We ran PBE+D3 on Pb substituting for Sb in SbGaSe2Te (R3m) (1 in 7) and found that its near-Fermi-level density of states (DOS, window half-width ≈ 0.4 eV) is 0.182 states/eV per atom.
We ran PBE+D3(BJ) on a two-dimensional (2D) nanosheet of trigonal PtAsBr (#156) (2 layers) (remark: doubtful) and found that its ionisation energy is 5.49 eV.
When Cu substituting for Zn (site 1 of 2) in MgCdZnO3 (P3m1) (25% Cu) is calculated with DFT-PBE (remark: doubtful), the M_tot per cell is 1.062 μB and the maximum atom-resolved spin moment is 0.654 μB.
We ran DFT-PBEsol on monoclinic CoPt2NiSi4 (#6) and found that its near-Fermi-level density of states (DOS, window half-width ≈ 0.4 eV) is 0.261 states/eV per atom.
We ran DFT-r2SCAN on a (100) slab of monoclinic NiFe (#12) (12.4 Å film) and found that its magnetic moment per atom is 1.80 μ_B/atom.
When monoclinic AlInPAs (#8) is calculated with revPBE+D3(BJ), the volume per atom is 23.8 A^3/atom.
We ran DFT-PBEsol on a (001) slab of tetragonal AgFeAs (#129) (6.1 Å film) (remark: doubtful) and found that its near-Fermi-level density of states (DOS, window half-width ≈ 0.2 eV) is 0.575 states/eV per atom.
When a (11-20) slab of rhombohedral HfSiC2 (#160) (6.6 Å film) is calculated with DFT-PBEsol, the conduction band minimum below the vacuum level is 3.03 eV.